When rhombohedral B₆Zr (#166) (treated as non-magnetic) is calculated with r2SCAN, the formation energy is -0.36 eV/atom.

We ran r2SCAN on orthorhombic CuSn (#63) and found that its formation energy is 0.10 eV/atom.

When triclinic CrF₂MnO (#1) is calculated with r2SCAN+U, the formation energy is -2.46 eV/atom.

When cubic BiLiRhSc (#216) is calculated with PBEsol, the formation energy is -0.68 eV/atom.